Simulation summary

MgSc$_{2}$In (Pmmm), neutral Mg interstitial, supercell size: 32 atoms, reference: pure elements / PET-MAD-S 1.6 (machine-learned potential) / defect formation enthalpy ΔH$_{f}$ 2.89 eV